Within r²SCAN on r²SCAN+rVV10 geometries, a surface N atom (bonded to 2 H and Si, and to Al of the adsorbate; level with the adsorbate-free surface's top heavy atom; one of 2 alike) beside the adsorbed product of the step N-AlMe(OiPr)* + NH3 → N-Al(NH2)(OiPr)* + CH4 (earlier: AlMe2(OiPr) monomer binds at N-H and loses Me as CH4) on β-Si$_{3}$N$_{4}$(0001) surface with 6.0 NH$_{2}$ and 6.0 NH groups per nm² (adsorbate coverage of 0.67 per nm²) (remark: the product may have lower forms) is found to have a ground-state Bader charge of N of -1.69 e, a Bader charge of N with the core hole (hole charge included) of -1.46 e and a peak-to-peak variation of the initial-state nitrogen 1s shift among like atoms of 0.24 eV. Within r²SCAN on r²SCAN+rVV10 geometries, an N atom (bonded to 2 C and Al; accepting an H bond from O) of intact adsorbed Al(NMe2)3 on amorphous SiO$_{2}$ surface with OH at an areal density of 4.1 nm⁻² (adsorbate coverage of 0.69 per nm²) (remark: one small patch, and a learned potential made the glass; the surface is metastable, as it has a lower form; at best metastable, as a reacted form is lower) is found to have a ground-state Bader charge of N of -1.44 e, a Bader charge of N with the core hole (hole charge included) of -1.28 e and an extra electrons in the adsorbate's Bader volumes with the core hole relative to the ground state (overestimate of charge transfer) of 0.15. Within r²SCAN, a gallium monovacancy next to an aluminum-for-gallium substitution (VGa–AlGa) in gallium nitride (charge -3, atom: N with 1 Al at 1.79 Å and 2 Ga at 1.85 Å, 1.8 Å from the defect) is found to have a ground-state Bader charge of N of -1.82 e and a shift in the QTAIM atomic charge of N from its value in the defect-free crystal of -0.21 e. Within r²SCAN, a zinc-for-aluminum substitution (ZnAl) in aluminum nitride (in the q = -1 charge state) is found to have an average partial charge from Bader analysis of 4 nitrogen atoms 2.0 Å away from the defect center of -2.26 e, an average partial charge from Bader analysis of 12 aluminum atoms 3.1 Å away from the defect center of 2.41 e and a N Bader charge (one atom, 3.1 Å from the defect center) of -2.41 e. Within r²SCAN on r²SCAN+rVV10 geometries, an N atom (in C9H17HfN2; bonded to 2 C and Hf) of the adsorbed product of the step HfCp(NMe2)3 → Hf(C5H5)(NMe2)2* + NMe2* on bare Si(100) slab with p(2×2) dimer buckling (adsorbate coverage of 0.85 per nm²) (remark: the product may have lower forms) is found to have a ground-state Bader charge of N of -1.28 e, a Bader charge of N with the core hole (hole charge included) of -1.20 e and an extra electrons in the adsorbate's Bader volumes with the core hole relative to the ground state (overestimate of charge transfer) of 0.32.